Computed values

## NiTl (P6/mmm, No. 191)
r2SCAN+rVV10, from the Fermi surface results
directionally averaged Drude plasma energy: 4.99 eV